Calculations on Zr3SiO8 [P4/mmm] (keeping the Zr3TiO8 lattice) with r2SCAN yield a direction-averaged hole mass m_h (harmonic mean) of 1.063 mₑ.
Calculations on ordered W0.5Mo0.5SSe [P-6m2] with LDA yield a direction-averaged hole mass m_h (harmonic mean) of 0.749 mₑ.
With LDA, we obtain for ordered Sc0.5In0.5N [P4/mmm] (remark: doubtful) a direction-averaged hole mass m_h (harmonic mean) of 0.544 mₑ.
With optB86b-vdW, we obtain for TiBa2OF6 [Cc] (+3% strain applied along the [010] axis) (remark: doubtful) a direction-averaged hole mass m_h (harmonic mean) of 1.450 mₑ.
With PBE, we obtain for Cd3STe2 [Cm] ((001) plane strained biaxially by +1.2%) (remark: doubtful: the gap is so narrow that the bands may be inverted) a direction-averaged hole mass m_h (harmonic mean) of 0.136 mₑ.
Calculations on Pb5SSe2Te2 [R3m] (-1.2% biaxial strain in the (0001) plane) with optB88-vdW yield a direction-averaged hole mass m_h (harmonic mean) of 0.136 mₑ, a strain-induced change in total energy of 2.019 meV/atom and a mean in-plane stress σ_∥ (positive = tensile) of -0.847 GPa.
Calculations on MgZnO2 [R-3m] (-1.2% uniaxial strain along [0001]) with r2SCAN (remark: doubtful) yield a direction-averaged hole mass m_h (harmonic mean) of 1.125 mₑ.
With LDA, we obtain for Sn3GeO4 [Cm] a direction-averaged hole mass m_h (harmonic mean) of 0.950 mₑ.
Calculations on InY2N3 [P-3m1] with PBE yield a direction-averaged hole mass m_h (harmonic mean) of 0.463 mₑ.
With PBE, we obtain for WNa3N3 [Cc] (remark: doubtful) a direction-averaged hole mass m_h (harmonic mean) of 3.253 mₑ.
With PBEsol, we obtain for rhombohedral TaBiBa2O6 (remark: doubtful) a direction-averaged hole mass m_h (harmonic mean) of 0.413 mₑ.
With GLLB-SC, we obtain for HgCd5S6 [P3m1] a direction-averaged hole mass m_h (harmonic mean) of 0.418 mₑ.
Calculations on alpha-Cs3Sb2Cl9 [P321] (-1.5% biaxial strain in the (11-20) plane) with BLYP yield a direction-averaged hole mass m_h (harmonic mean) of 0.958 mₑ.
With PBE, we obtain for HfSiN2O [Cm] a direction-averaged hole mass m_h (harmonic mean) of 1.452 mₑ.
With optB88-vdW, we obtain for ordered Mg0.2Cd0.4Zn0.4Te [R3m] a direction-averaged hole mass m_h (harmonic mean) of 0.205 mₑ.
Calculations on SbTaO4 [Cmmm] with PBEsol (remark: doubtful) yield a direction-averaged hole mass m_h (harmonic mean) of 1.248 mₑ.
Calculations on Sn2BiKO6 [P4/mmm] with PBEsol (remark: doubtful) yield a direction-averaged hole mass m_h (harmonic mean) of 1.585 mₑ.
Calculations on SrGe2O5 [P-1] with r2SCAN (remark: doubtful) yield a direction-averaged hole mass m_h (harmonic mean) of 2.788 mₑ.
Calculations on LuYSc2O6 [P4/mmm] with PBEsol yield a direction-averaged hole mass m_h (harmonic mean) of 0.633 mₑ.
With r2SCAN, we obtain for PbCsI2Br perovskite [P4/mmm] a direction-averaged hole mass m_h (harmonic mean) of 0.162 mₑ.
Calculations on rhodochrosite (MnCO3) ((10-10) plane strained biaxially by -1.5%) with r2SCAN (remark: doubtful) yield a direction-averaged hole mass m_h (harmonic mean) of 3.652 mₑ.
Calculations on OII-HfO2 (external pressure of 4.5 GPa) with PBE yield a direction-averaged hole mass m_h (harmonic mean) of 1.032 mₑ.
Calculations on ordered Hf0.25Ti0.75O2 [P2] with SCAN yield a direction-averaged hole mass m_h (harmonic mean) of 1.488 mₑ.
Calculations on GeSi3O8 [P3] (-1.5% uniaxial strain along [1-100]) with PBEsol yield a direction-averaged hole mass m_h (harmonic mean) of 1.886 mₑ.